Simulation summary

Calculations on Sn2ZrTiO6 (space group R3m, No. 160) with PBE yield a hole effective mass mh* harmonically averaged over directions of 0.709 m_e.

Calculations on WMoS3Se (space group P3m1) (-1.5% biaxial strain in the (0001) plane) with GFN1-xTB (tight binding) (remark: doubtful: it relaxed to a cell whose proportions differ from the given one's by over 8%) yield an atomic volume of 17 Å3/atom.

With GLLB-SC, we obtain for Li2ZnSnSe4 (space group I-4, No. 82) an average electron effective mass of 0.32 m_e.

Calculations on GaAl4P3As2 (space group Imm2, No. 44) (+2% (001) biaxial strain) with PBE yield an average electron effective mass of 0.38 m_e.

Calculations on ordered ZnSe0.2Te0.8 (space group I-4, No. 82) with PBE yield an atomic volume of 29 Å3/atom.

With MACE-MPA-0 (machine-learned potential), we obtain for an atomically thin sheet of Sb2SSeTe (under an in-plane biaxial strain of +1.5%) a lowest zone-centre optic mode frequency (negative when imaginary) of 36.67 cm^-1.

Calculations on CdMnTe2 (space group R-3m, No. 166) with PBE yield a near-Fermi-level density of states (DOS, window half-width ≈ 0.4 eV) of 0.385 states/eV per atom and a max. atomic spin moment ms of 4.101 Bohr magnetons.

With r²SCAN+rVV10, we obtain for Ge2Si5C5 (space group P3m1, No. 156) (2 GPa) an atomic volume of 12 Å3/atom.